Simulation summary

compound	symmetry	case	method	isomer shift against CaSnO3 or SnO2 (Sn) [mm/s]	quadrupole splitting (Sn) [mm/s]	field gradient Vzz (Sn) [×10²¹ V/m²]	field gradient's asymmetry (Sn)
rhombohedral Mg-Ni-Sn compound MgNi3Sn3	R-3	119Sn Mössbauer resonance	r2SCAN	1.72	1.21	-13.6	0.68
monoclinic thallium protactinium tin sulfide (Tl2PaSn2S6)	C2/m	119Sn Mössbauer resonance	r²SCAN+rVV10	3.26	-0.09	1.08	0.23